- Mg₃TiRh₄ (P4/mmm): r²SCAN-L density of states within about 0.2 eV of the Fermi level 0.393 states/eV per atom
- La₂TaNbO₈ (C2), under biaxial strain of -0.8% in the (100) plane: GW (G0W0 from HSE06) calculated band gap 5.9 eV
- CSi₇ (P4̄m2): PET-OMAD-S (machine-learned potential) elastic constant C44 70.58 GPa, Poisson's ratio (Hill average) 0.263, Vickers hardness (empirical estimate) 8.917 GPa, longitudinal speed of sound in a polycrystal 8.555 km/s, transverse speed of sound in a polycrystal 4.849 km/s, elastic Debye temperature 621.4 K
- La2Au6Al (P-3m1): vdW-DF3-opt2 volume 22 Å³/atom